strontium subnitride (R3̄m, rhombohedral), geometry optimized at the r²SCAN level by r2SCAN with spin–orbit coupling (remark: without dispersion, so weakly bound layers or chains may lie too far apart) => mean Fermi velocity v_F 5.20 ×10⁵ m/s
LuB₂C₂ (P4/mbm, tetragonal), geometry optimized at the r²SCAN level by r2SCAN => mean Fermi velocity v_F 8.79 ×10⁵ m/s
La-Rh-Cd compound La₂Rh₂Cd (P4/mbm, tetragonal), geometry optimized at the r²SCAN level by LAK => mean Fermi velocity v_F 3.39 ×10⁵ m/s
Y-Ag-Sn compound YAgSn (P6₃mc, hexagonal), geometry optimized at the r²SCAN level by r2SCAN with spin–orbit coupling => mean Fermi velocity v_F 5.46 ×10⁵ m/s
strontium platinum arsenide SrPtAs (P6₃/mmc, hexagonal), geometry optimized at the r²SCAN level by r2SCAN => mean Fermi velocity v_F 7.08 ×10⁵ m/s
lanthanum iridium phosphide LaIrP (I4₁md, tetragonal), geometry optimized at the r²SCAN level by r2SCAN => mean Fermi velocity v_F 4.03 ×10⁵ m/s
YPd2In (Fm-3m), r2SCAN structure by HSE06 (remark: the lattice has imaginary phonons at 295 K in one or more functionals) => mean Fermi velocity v_F 8.55 ×10⁵ m/s
Lu3Ni2Ge3 (Cmcm), r2SCAN structure, axes a < b < c by LAK => mean Fermi velocity v_F 4.66 ×10⁵ m/s